Simulation summary

* Bi₂CsRbZn₂ (P3̄m1, #164): PET-OMat-S (machine-learned potential) formation energy per atom -0.25 eV per atom
* BrI₂Sc (P2₁/m, #11): DD-RSH-CAM+SOC computed minimum vertical band gap 3.735 eV
* Cs₂O₂Zn (Ibam, #72): r2SCAN lowest zone-center optical phonon frequency (negative if imaginary) 31.99 cm^-1, mean high-frequency relative permittivity 3.533, static refractive index n(0) averaged over directions 1.879
* GeSi₇Sn₂ (Imm2, #44): PET-OMAD-S (machine-learned potential) (remark: without LO-TO splitting) ω_max(Γ) 463 cm^-1
* AgAl₃As₂Se₂ (P4̄m2, #115): HSE06 computed minimum vertical band gap 2.093 eV
* Ag₂Ga₂S₃Te (C2, #5), biaxial ε_∥ = +1.5%, (001) plane: LDA volume 22.7 A^3/atom
* Cd₂InLiTe₄ (I4̄2m, #121): PET-MAD-S 1.6+D3(BJ) (machine-learned potential) bulk modulus K 33 GPa
* RaTe (Fm3̄m, #225): PBEsol mean high-frequency relative permittivity 5.968, static refractive index n(0) averaged over directions 2.443, birefringence (n_e − n_o) 0.000
* Co₂PdPt₅ (I4/mmm, #139), +1.2% axial strain in the [001] direction: r2SCAN density of states within about 0.2 eV of the Fermi energy 0.776 states/eV per atom, degree of spin polarisation around E_F -19.94 %, largest on-site spin moment 2.281 μB, axial stress under uniaxial loading (tensile positive) 2.308 GPa
* HfSi2C3 (P3m1): PET-OMAD-S (machine-learned potential) (remark: without LO-TO splitting) ω_max(Γ) 893 cm^-1
* Cu₄Li₂Pt (I4/mmm, #139): vdW-DF-cx computed band gap 0.00 eV
* zircon-type O₄VY, at 3 GPa: r2SCAN volumetric strain -2.027 %
* Ge₂Ni (Fm3̄m, #225): r2SCAN+rVV10 (remark: doubtful) density of states within about 0.4 eV of the Fermi energy 0.302 states/eV per atom
* As₄Ga₃In (P4̄3m, #215): WC (remark: doubtful: the gap is so narrow that the bands may be crossed or inverted) computed minimum vertical band gap 0.074 eV [observed: In0.25Ga0.75As (alloy, F-43m): band gap 1.18 eV (film, strained on GaAs, optical measurement)]
* AlBTa (Cmcm, #63): optPBE-vdW density of states within about 0.2 eV of the Fermi energy 0.335 states/eV per atom
* BaCa (P6₃/mmc, #194): r2SCAN computed band gap 0.00 eV